Calculations on Au1 Ba1 Ge1 in No. 194 with r²SCAN yield an elastic shear modulus of 23 GPa and a modulus of elasticity in tension of 59 GPa. With r²SCAN, we obtain for Al1 Nb1 O6 Re1 in No. 65 an elastic shear modulus of 117 GPa and a modulus of elasticity in tension of 304 GPa. With r2SCAN+rVV10, we obtain for Cd1 Hg4 S4 Te1 in No. 82 an elastic shear modulus of 14 GPa and a modulus of elasticity in tension of 38 GPa. Calculations on Ga1 Ni3 Sb1 in No. 187 with r2SCAN+rVV10 yield an elastic shear modulus of 72 GPa and a modulus of elasticity in tension of 190 GPa. With r2SCAN+U, we obtain for Ca3 O12 Ti5 in No. 167 an elastic shear modulus of 60 GPa and a modulus of elasticity in tension of 154 GPa. With r2SCAN+rVV10, we obtain for B1 Nb1 Pt7 in No. 124 an elastic shear modulus of 37 GPa and a modulus of elasticity in tension of 107 GPa. With r2SCAN+rVV10, we obtain for Mg2Be6Te3Se5 in P1 an elastic shear modulus of 33 GPa and a modulus of elasticity in tension of 85 GPa. Calculations on Al1 Ni1 Ta1 in No. 216 with r²SCAN yield an elastic shear modulus of 101 GPa and a modulus of elasticity in tension of 253 GPa. Calculations on Ca4 Hf1 P2 Se3 in No. 166 with r2SCAN+rVV10 yield an elastic shear modulus of 48 GPa and a modulus of elasticity in tension of 116 GPa. With r²SCAN, we obtain for Al23 Gd1 Ge1 O48 Si5 in No. 6 an elastic shear modulus of 110 GPa and a modulus of elasticity in tension of 279 GPa. With r²SCAN, we obtain for Y3V4O12 in P21 an elastic shear modulus of 90 GPa and a modulus of elasticity in tension of 232 GPa. Calculations on Be3 Mg1 Te6 Zn2 in No. 33 with r2SCAN+rVV10 yield an elastic shear modulus of 28 GPa and a modulus of elasticity in tension of 72 GPa.